| Crystal | System | Method | Remark | Result |
|---|---|---|---|---|
| the aqueous cleavage of the Si-N bond of SiH(NH2)2-NHSiH3 (a cluster model of hydrogen-rich nitride or polysilazane) by acid hydrolysis with H3O⁺ | 3 further explicit waters, etchant at 1 mol/L, an alternative to the lowest path found, associative path | PBE0-D3(BJ)/SMD//B3LYP-D4 | this method missed its lab check; ωB97M-V's Si-N barriers are far below those from measured etch rates | Gibbs free energy barrier at 25 °C (largest rise from the reactants or any preceding minimum) 65.5 kJ mol⁻¹ |
| Sc-O bond breaking by acid hydrolysis (H3O⁺, aqueous) in the Sc(OH)2(H2O)-OSc(OH)2(H2O) cluster model of Sc2O3 | 3 more waters included explicitly, 1 mol dm⁻³ etchant, proceeds by hydrolysis | ωB97M-V/C-PCM//B3LYP-D4 | this method missed its lab check; the metal has fewer neighbors than in many solids, so may react far more easily than its film; the metal may hold too few waters; ωB97M-V's barriers on metals are below measured ones; forms with a further bridge, which can be much lower, were left out | Gibbs free energy barrier at 25 °C (largest rise from the reactants or any preceding minimum) 80.0 kJ mol⁻¹; per-bond log10 TST rate (rate in s⁻¹) for 1 M etchant at T = 25 °C -1.2 |
| aqueous-phase scission of the silicon–oxygen bond in Si(OSiH3)F2-OSiH3 (a molecular model for SiO2) by HF | no further explicit waters, etchant at 1 mol/L, associative path | PBE0-D3(BJ)/SMD//B3LYP-D4 | this method missed its lab check | Gibbs free energy barrier at 25 °C (largest rise from the reactants or any preceding minimum) 109.3 kJ mol⁻¹; per-bond log10 TST rate (rate in s⁻¹) for 1 M etchant at T = 25 °C -6.3 |
| aqueous-phase scission of the germanium–tin bond in GeH2(OH)-SnH3 (a molecular model for GeSn) by the OH⁻ ion | adduct-free direct pathway, 1 M etchant, 3 added explicit waters | ωB97M-V/C-PCM//B3LYP-D4 | this method missed its lab check | Gibbs free energy barrier at 25 °C (largest rise from the reactants or any preceding minimum) 72.7 kJ mol⁻¹; per-bond log10 TST rate (rate in s⁻¹) for 1 M etchant at T = 25 °C 0.1 |